{"formula": "Zn2Ru3Si", "sg": "No. 65", "xc": "DFT-PBEsol", "remark": "without LO-TO splitting", "highest zone-center phonon [cm⁻¹]": 386}